Simulation summary

At the hybrid DFT (HSE06) level, a vacancy on the hafnium sublattice in o-HfO2 in Pca2_1 (charge -1, spin 1/2, about C1 symmetry, nucleus: O with 1 O at 1.32 Å and 2 Hf at 2.26 to 2.39 Å, 1.32 Å from the atom with the most spin) (remark: the state is in doubt; the electron may be partly the host's own) shows a p contribution to the site's PAW-sphere spin magnetisation of 0.264 electrons.
According to hybrid DFT (HSE06), a complex of substitutional gallium on the silicon site and hydrogen at an interstitial site in α-quartz SiO2 (charge -1, spin 1/2, about C1 symmetry, nucleus: O with 2 Si at 1.61 to 1.62 Å, 3.27 Å from the atom with the most spin) (remark: this charge is never the stable one) has a p contribution to the site's PAW-sphere spin magnetisation of 0.006 electrons.
According to hybrid DFT (HSE06), substitutional arsenic on the aluminum site in 2H-AlN (charge -3, spin 1/2, about C1 symmetry, nucleus: N with 4 Al at 1.86 to 1.94 Å, 3.17 Å from the atom with the most spin) (remark: this charge is never the stable one) has a p contribution to the site's PAW-sphere spin magnetisation of 0.023 electrons.
At the hybrid DFT (HSE06) level, a vacancy on the aluminum sublattice in α-Al2O3 (charge -1, spin 1, about C1 symmetry, nucleus: O with 4 Al at 1.85 to 2.08 Å, 2.3 Å from the atom with the most spin, mean of 2 alike) shows a p contribution to the site's PAW-sphere spin magnetisation of 0.112 electrons.
At the hybrid DFT (HSE06) level, Ga on N's site in wurtzite GaN in P63mc (charge +3, spin 1/2, about Cs symmetry, nucleus: N with 4 Ga at 1.93 to 1.96 Å, 2.91 Å from the atom with the most spin, mean of 2 alike) (remark: this charge is never the stable one) shows a p contribution to the site's PAW-sphere spin magnetisation of 0.065 electrons.
According to hybrid DFT (HSE06), a complex of substitutional fluorine on the oxygen site and substitutional lithium on the zinc site in InGaZnO4 in P2/m (Ga and Zn ordered in rows, charge +2, spin 1, on the O site with 3 In and 1 Zn at a mean 2.12 Å, about C1 symmetry, nucleus: O with 1 Ga at 1.91 Å, 1 Li at 1.96 Å and 1 Zn at 2.03 Å, with the most spin, mean of 2 alike) has a p contribution to the site's PAW-sphere spin magnetisation of 0.670 electrons.
According to hybrid DFT (HSE06), C on N's site next to P on Si's site in beta-Si3N4 in P63/m (charge +1, spin 1/2, on the N site with 3 Si at a mean 1.73 Å, about Cs symmetry, nucleus: N with 1 P at 1.66 Å and 2 Si at 1.78 Å, 2.77 Å from the atom with the most spin, mean of 2 alike) has a p contribution to the site's PAW-sphere spin magnetisation of 0.013 electrons.
At the hybrid DFT (HSE06) level, a complex of substitutional aluminum on the silicon site and a vacancy on the nitrogen sublattice in sinoite (Si2N2O) (charge -1, spin 1/2, about C1 symmetry, nucleus: O with 2 Si at 1.62 to 1.65 Å, 3.69 Å from the atom with the most spin) shows a p contribution to the site's PAW-sphere spin magnetisation of 0.011 electrons.
At the hybrid DFT (HSE06) level, substitutional antimony on the hafnium site in HfZrO4 in Pc (polar orthorhombic phase, Hf and Zr in alternate (001) planes, charge -2, spin 1/2, about C1 symmetry, nucleus: O with 2 Zr at 2.00 to 2.23 Å and 1 Hf at 2.11 Å, 2.23 Å from the atom with the most spin) (remark: this charge is never the stable one; a lower, rearranged state exists) shows a p contribution to the site's PAW-sphere spin magnetisation of 0.014 electrons.
At the hybrid DFT (HSE06) level, substitutional boron on the silicon site in zircon-type HfSiO4 (charge 0, spin 1/2, about Cs symmetry, nucleus: O with 1 B at 1.63 Å and 2 Hf at 2.30 to 2.37 Å, with the most spin) shows a p contribution to the site's PAW-sphere spin magnetisation of 0.685 electrons.
According to hybrid DFT (HSE06), interstitial H in alpha-quartz GeO2 in P3121 (charge 0, spin 1/2, about C1 symmetry, nucleus: O with 2 Ge at 1.73 to 1.78 Å, 1.78 Å from the atom with the most spin) (remark: this charge is never the stable one) has a p contribution to the site's PAW-sphere spin magnetisation of 0.030 electrons.
At the hybrid DFT (HSE06) level, a vacancy of B in BN in F-43m (charge -1, spin 1, about Cs symmetry, nucleus: N with 4 B at 1.56 to 1.58 Å, 2.44 Å from the atom with the most spin, mean of 2 alike) shows a p contribution to the site's PAW-sphere spin magnetisation of 0.028 electrons.